Calculated properties

With r2SCAN+rVV10, we obtain for SrNb4O6(001)/CoSi2(110) a work of interfacial separation of 1.49 J/m2, a shortest nearest-neighbour distance across the interface of 3.02 Å and a CPD of -2.98 eV.
With r2SCAN with HSE06 band edges, we obtain for Y3Si5 on top of AlSb(001) (remark: this method failed a lab check: a barrier's change between two contacts on one III–V crystal; this method failed a lab check: a barrier's change between two nitrides or other such compounds on Si or Ge) a Schottky barrier Φ_n of 0.70 eV and a Schottky barrier Φ_p of 0.87 eV.
Calculations on InI(010)/ScAlCO(01-12) with r2SCAN+rVV10 yield a work of interfacial separation of 0.47 J/m2, a shortest nearest-neighbour distance across the interface of 2.78 Å and a dipole-induced potential shift at the interface of -0.19 eV.
With r2SCAN+rVV10, we obtain for P4/mbm V3B2(100) on P-421m BaS3(100) (remark: this method failed a lab check: work of separation) a work of interfacial separation of 3.46 J/m2.